First-principles data

With DFT (LDA), we obtain for PbZnSeTe [R3m] (remark: doubtful: it includes the strain energy of another functional's geometry) a formation energy per atom of -0.22 eV atom⁻¹.
Calculations on W2MoSi6 [Fmmm] with rev-vdW-DF2 (remark: doubtful: it includes the strain energy of another functional's geometry) yield a formation energy per atom of -0.31 eV atom⁻¹.
With DFT-PBE, we obtain for the w-boron nitride(11-20) surface [P63mc] (t_film = 12.8 Å) an ionization energy of 6.71 eV.
With PBE+D3(BJ), we obtain for HfSn2S5Se [Cm] a lattice parameter along the a axis of 13.26 Å, a b of 3.670 Å, a cell length c of 8.743 Å, a mass per unit volume of 5.274 g cm⁻³, a mean NN distance of 2.574 Å and a conventional unit cell angle β of 104.2 deg.
With DFT-PBE, we obtain for triclinic ordered Ti0.5Hf0.5Ta0.5Nb0.5O4 [P-1] (remark: doubtful) a N(E) within ~0.4 eV of E_F of 0.440 states/eV per atom and a near-E_F spin polarization of 57.03 %.
With DFT-PBE, we obtain for the orthorhombic ordered Hf0.5Ti0.5Si(100) surface [Pmn21] (t_film = 5.5 Å) a surface energy per unit area of 1.90 J/m².
Calculations on the rhombohedral ordered In0.2Al0.8P0.6As0.4(11-20) surface [R3m] (t_film = 4.0 Å) with r2SCAN+rVV10 yield an electron affinity of 3.66 eV.
Calculations on a neutral missing titanium atom in orthorhombic ordered TiTa0.5Nb0.5Al6 [Pmmm] (vs. pure elements, 32 atoms/cell) with PET-MAD-S 1.6 (machine-learned potential) yield a defect formation energy of 3.07 eV.